Calculated properties

At the r2SCAN level, BaSnPoO6 in P312 shows an atomic volume of 17 Å3/atom.
According to r2SCAN+U, KCrAs<sub>2</sub>O<sub>7</sub> in P-1 has an electron density-of-states effective mass of 3.6 m_e, a conduction-band effective DOS at 300 K of 1.7e+20 cm⁻³, a CB1–CB2 separation within the CBM spin channel of 0.08 eV, a hole effective mass m<sub>p</sub>* of 23 m_e, a hole density-of-states effective mass of 15 m_e and an effective density of states in the valence band at 300 K of 1.4e+21 cm⁻³.
According to r2SCAN+U+rVV10, C<sub>7</sub>H<sub>14</sub>MnO<sub>12</sub> in P-1 has a n(O 2p) per atom summed over filled states of 4.8 and a band center ε_2p − E<sub>VBM</sub> of occupied O states of -4.50 eV.
At the r2SCAN+U level, Tl<sub>2</sub>ZnNiF<sub>6</sub> in P4/mmm shows a principal EFG component V<sub>zz</sub> at the Ni site of 0.31 ×10²¹ V/m², a nickel electric field gradient (EFG) asymmetry parameter of 0.00, a Ni quadrupolar coupling constant C<sub>Q</sub> (absolute value) of 1.23 MHz and a highest-frequency Ni NQR line of 0.616 MHz.
According to r2SCAN, Ti<sub>6</sub>Nb<sub>5</sub>Au in Immm has a density of states at the Fermi energy of 1.38 per eV per atom.
According to r2SCAN, La<sub>3</sub>CoSn in Pm-3m has a DOS(E<sub>F</sub>) (with SOC) of 0.67 per eV per atom.
According to r2SCAN + SOC, Ra(OH)<sub>2</sub>·H<sub>2</sub>O in P2<sub>1</sub>/m has a spin-orbit-induced spin splitting in the valence band of 0.00 meV, a valence-band spin-splitting strength α<sub>v</sub> of 0.00 eV Å, a spin splitting Δ<sub>CB</sub> of 0.00 meV and a spin-splitting strength α in the conduction band of 0.00 eV Å.
According to r2SCAN+rVV10, La<sub>2</sub>GaBi in Cmcm has a L* of 71, a colour parameter a* of 1, a CIE 1976 b* coordinate of -1 and a colour coordinate C* (CIELAB) of 1.